Task: estimate the r2SCAN with independent particles and HSE06's gap result for Rb4NaGeO3(NH)(NH2) (P-1) (gap: HSE06, wavelength: 589, thickness: 500).
Answer: polarization-dependent absorption edge shift 1.00 eV, absorption coefficient at 589 nm 0.00 per μm, theoretical maximum solar cell efficiency for a film 500 nm thick 1.4 %, ε$_∞$ (IPA) 2.72 and Abbe no. 25.4

Task: estimate the r2SCAN with independent particles and HSE06's gap result for Mg2AlNbO6 (R3) (gap: HSE06, wavelength: 589, thickness: 500).
Answer: polarization-dependent absorption edge shift 0.17 eV, absorption coefficient at 589 nm 0.00 per μm, theoretical maximum solar cell efficiency for a film 500 nm thick 0.0 %, ε$_∞$ (IPA) 3.69 and Abbe no. 37.9

Q: What does r2SCAN with independent particles and G0W0's gap give for NaScGeS$_4$ (C2/m, no. 12) (gap: G0W0, wavelength: 589, thickness: 500)?
A: The polarization-dependent absorption edge shift is 0.18 eV, the absorption coefficient at 589 nm is 0.00 per μm, the theoretical maximum solar cell efficiency for a film 500 nm thick is 0.8 %, the ε$_∞$ (IPA) is 4.70 and the Abbe no. is 18.0.

Task: estimate the r2SCAN+rVV10 with independent particles and G0W0's gap result for Cs$_2$Mg$_3$Te$_4$ (Ibam, no. 72) (gap: G0W0, wavelength: 589, thickness: 500).
Answer: polarization-dependent absorption edge shift 0.06 eV, absorption coefficient at 589 nm 0.00 per μm, theoretical maximum solar cell efficiency for a film 500 nm thick 0.0 %, ε$_∞$ (IPA) 4.31 and Abbe no. 19.8